Task: estimate the PBEsol result for monoclinic Ca₂Ge₂Se₃Te₃ (Cm).
Answer: calculated band gap 0.00 eV

Task: estimate the r²SCAN+rVV10 result for trigonal Sn₃C₂Ge (P3m1) (at 2 GPa) (remark: doubtful).
Answer: density of states within about 0.4 eV of the Fermi level 0.155 states/eV per atom

Q: What does PET-OMat-S+D3(BJ) (machine-learned potential) give for Bi3SbSTe5 (P1)?
A: The lowest optical phonon at the zone centre (negative if imaginary) is 31.76 cm⁻¹.

Q: What does r2SCAN give for elpasolite Cs2LiYCl6 (Fm-3m) (+1% uniaxial strain along [110])?
A: The lowest optical phonon at the zone centre (negative if imaginary) is 45.30 cm⁻¹, the mean electronic relative permittivity is 2.800 and the long-wavelength refractive index (mean over directions) is 1.673.
In experiments on unstrained Cs2LiYCl6 (Fm-3m), the refractive index is 1.81 (at 305 nm).

Q: What does r2SCAN give for tetragonal CoRuSi₂ (P4mm)?
A: The density of states within about 0.2 eV of the Fermi level is 0.535 states/eV per atom and the mean Fermi velocity is 3.089 10⁵ m/s.

Task: estimate the PBE result for Hf2SnO6 (P-3m1).
Answer: mean electron mass 0.60 electron masses

Q: What does r2SCAN give for shandite Ni₃Pb₂S₂ ((0001)-plane biaxial strain: +3%)?
A: The calculated band gap is 0.00 eV.

Q: What does PBE give for trigonal Ba₃SrNb₂O₉ (P3̄m1) (uniaxial strain ε = +1% along [0001])?
A: The calculated smallest direct gap is 3.023 eV.